First-principles data

Crystal; Symmetry; Method; Lowest zone-centre optic mode frequency (negative when imaginary) [cm^-1]
tetragonal MgGeP₂; I-42d; DFT (PBEsol); 99.18